DFT results

1. SnAsBr (space group P-3m1): r²SCAN+rVV10 with independent particles and r²SCAN+rVV10's gap IPA optical dielectric constant 8.22, polarization anisotropy of the absorption onset 0.88 eV
2. NaNbTe2 (space group P63/mmc): r²SCAN+rVV10 with independent particles and G0W0's gap IPA optical dielectric constant 12.92, polarization anisotropy of the absorption onset 0.44 eV